Calculated properties

According to N12, a molybdenum-on-niobium substitution (Mo_Nb) in NbPd3Zn2 (P4/mmm) (substituted fraction x = 1/4) has a density of states within about 0.4 eV of the Fermi energy of 0.431 states/eV per atom.

At the HSE06 hybrid DFT level, ZrAuIn (F-43m) shows a computed band gap Eg of 0.68 eV.